DFT-PBEsol run on triclinic Ga2Mg4Ag2Se3S5 (space group P1, no. 1) finished: ΔE_mix vs. Pmn21 AgMg2GaS4 and Pmn21 AgMg2GaSe4 = 1.585 meV/atom